Calculated properties

InHCl2 [P2_1/m]; rev-vdW-DF2; E_f -0.7 eV per atom
Ag2FeCuSb2O8 [P-4]; PET-OMat-S (machine-learned potential) (remark: doubtful: it relaxed to a cell whose proportions differ from the given one's by over 8%); arithmetic mean of the Voigt and Reuss shear moduli 11.00 GPa; Young's modulus (Voigt–Reuss–Hill average) 30.41 GPa; elastic stiffness constant C11 107.2 GPa; elastic stiffness constant C12 69.82 GPa; elastic stiffness constant C13 38.71 GPa; elastic stiffness constant C33 28.81 GPa